Cl_i in a-In-Zn-O (In:Zn = 2:1), where at net charge -1 it sits as a chloride ion forming a 2.40 Å Cl–Zn bond plus 2.62 Å and 2.68 Å Cl–In bonds, electron chemical potential at the CBM, referred to (1/2)Cl2 by HSE06 (relaxed in HSE06) (remark: a learned potential made the glass; not checked against measurements; one site in one model; includes a lasting rearrangement of the glass) → defect formation energy, q = -1 -0.39 eV
hexagonal TaN (P-6m2), freestanding 0.72-nm-thick (0001)-oriented thin film, 5 atomic planes, Ta termination on each side, ordered F adsorption on the top surface at 6.7 atoms nm⁻² by r2SCAN (remark: magnetic here, unlike the bulk, perhaps spuriously; functionals differ widely on its moments; not relaxed again in its lowest spin state; another spin state competes) → maximum atomic magnetic moment 0.17 μB, algebraically smallest magnetic moment on any atom (largest moment defined as positive) 0.00 μB, net magnetic moment per 11-atom cell (sum of atomic moments) 0.36 μB
bare Rh(111), I atom (bonded to Ti, and to 3 Rh of the surface; one of 3 alike) of intact adsorbed TiI4, coverage 1.01 per nm² by RPBE ΔSCF on r2SCAN+rVV10 geometries (remark: not checked against measurements; partly dissociated, with a bond stretched by over 18%; at best metastable, as a reacted form is lower) → core-level I 3d5/2 binding-energy shift (relative to I bonded to Ti in gaseous titanium tetraiodide, after adding the adsorbate-free surface's work function) -1.16 eV
cubic diamond (C), interstitial Ru (Ru_i) diffusion, path: the lowest for long-range travel, charge 0 by PBEsol (remark: a change of spin could lower the barrier; a rival form or path lies close; the same calculation in r2SCAN missed its lab check) → lowest eigenvalue of the saddle-point elastic dipole tensor relative to the orientation-averaged ground state (positive for lattice expansion) -25.8 eV, second-largest eigenvalue of the migration dipole tensor P_sad − ⟨P_gs⟩, ground state averaged over its orientations, positive sign for dilation 8.8 eV, ΔP_max, largest principal elastic dipole of the transition state after subtracting the orientation-averaged ground-state dipole (positive for dilatation of the crystal) 23.8 eV
tetragonal CuAl2 (I4/mcm), random distribution of Co on the Cu sublattice, Cu-site fraction 36%, overall site fraction 11.9/100 by LDA on PBEsol geometries → density of states at the Fermi level 0.44 states/(eV atom)
a-GaZnO (Ga:Zn = 1:2), Ga atom (bonded to 4 O; 2.44 Å from the defect) at interstitial H (charge +1; as a hydroxyl; nearest metals Ga at 2.3 Å, Zn at 2.4 Å, Ga at 2.4 Å, Ga at 2.6 Å and Zn at 2.7 Å) by LAK on r2SCAN geometries (remark: such values missed their lab check; a learned potential made the glass; the sign means little, as η is near 1) → ⁷¹Ga quadrupolar coupling constant C_Q 12.5 MHz
tetragonal Ru2Al3 (I4/mmm), vacancy-assisted Au migration, starting pair Au_Al–V_Al, lowest pair with Au at Ru's site, elemental or spontaneous-vacancy rich limits, no competing compounds by RPBE on r2SCAN geometries (remark: the same calculation in r2SCAN missed its lab check; an upper bound; diffusion in real samples may be far faster) → E_a for diffusion, equilibrium c_v, Ru-rich 2.49 eV, E_a for diffusion, equilibrium c_v, Al-rich 3.62 eV
gaseous Cu(acac)(C2Me2), name: (acetylacetonato)(2-butyne)copper by binary-encounter-Bethe (BEB) theory on Hartree-Fock orbitals with an ωB97M-V threshold (remark: not checked against measurements) → 50 eV total electron ionisation (EI) cross-section 22.1 Å², 70 eV total electron ionisation (EI) cross-section 24.5 Å², 100 eV total electron ionisation (EI) cross-section 24.8 Å², 200 eV total electron ionisation (EI) cross-section 21.2 Å², 500 eV total electron ionisation (EI) cross-section 13.3 Å², 1000 eV total electron ionisation (EI) cross-section 8.35 Å²
W(110), with half a layer of O in threefold hollows (2×1), C atom (in CH3O; bonded to 3 H and O) of the adsorbed product of the step MeOH → OMe* + H* (MeOH dissociates at a bond to H), coverage 0.88 per nm² by RPBE ΔSCF on r2SCAN+rVV10 geometries (remark: its lab check passed, but had no case like this; the product may have lower forms) → E_B(C 1s) (E_F = 0, calibrated to one experimental line) 286.10 eV
amorphous Ta2O5 with 4.7 OH per nm², reaction O-Zr(NMe2)3* + H2O → O-Zr(NMe2)2(OH)* + HNMe2 (co-reactant's ligand exchange; following O-H* + Zr(NMe2)4 → O-Zr(NMe2)3* + HNMe2; the grafted Zr is bonded to two O and one OH of the surface), 1.27 nm² cell by r2SCAN+rVV10 (remark: one patch of a glass that a learned potential made; other bonds change too; the reference surface relaxed to a lower form; the starting fragment isn't quite the equation's) → ΔE_ZPE of the overall reaction, from separated reactants to separated products 0.09 eV
single Sb adatom on 1L-WS2 by rev-vdW-DF2 (remark: the same calculation in r2SCAN+rVV10 missed its lab check on barriers; a closer site of lower spin may have been missed) → minimum activation energy for surface diffusion by hopping 0.018 eV
amorphous In-Ga-Zn oxide (In:Ga:Zn = 3:2:1), In atom (with a share of the trapped electrons; neighbours O at 2.08, 2.28, 2.34 and 2.40 Å; nearest metal Ga at 2.79 Å; 4.92 Å from the defect) at interstitial H (charge -1; as a hydroxyl; nearest metals Ga at 2.3 Å, Ga at 2.6 Å, Zn at 2.6 Å, Ga at 2.7 Å and In at 2.9 Å) by r2SCAN (remark: a learned potential made the glass; it may ionize in a larger cell; metals trap two of the electrons, and in HSE06 such forms are almost never as stable as charge +1) → increase in s-electron count within the atomic sphere relative to the same atom without the defect 0.19
bare InP(110), O atom (bonded to 2 H, and to In of the surface) of intact adsorbed H2O, coverage 0.68 per nm² by r2SCAN ΔSCF on r2SCAN+rVV10 geometries (remark: its lab check passed, but had no case like this) → O 1s core-level binding energy (CLBE, from the surface's pre-adsorption vacuum level, aligned to one measured peak) 538.29 eV
polar orthorhombic (Pca21) ZrO2 with In on 6.25% of the cation sites and compensating vacancies on 1.56% of the O sites, (001) film at 0% biaxial strain, one quasi-random Zr30In2O63 cell, uniform polarization reversal with the polar and spacer layers swapping roles by HSE06 on r2SCAN+rVV10 geometries → calculated band gap (at the transition state) 5.12 eV
InGaZnO4 (space group R3m) with 4% Sb substitution on the In sublattice (4.9×10²⁰ cm⁻³), crystal with separate Ga and Zn layers, neutral dopants in a periodic supercell, undoped r2SCAN lattice parameters, without SOC by LAK on r2SCAN geometries (remark: not checked against measurements; one dopant per cell can't show mixed charge states) → number of itinerant carriers in the host bands per dopant 0.00
free-standing SnO2(110) thin film (rutile, P42/mnm, 4 cation layers), 2×1 cell, on both faces each of 1 O replaced by 2 Cl, 43 Å² cell by r2SCAN+rVV10 (remark: the same calculation in HSE06 missed its lab check; the k-mesh can miss a band edge) → ionisation energy I from bulk E_v (mean of top and bottom faces) 8.66 eV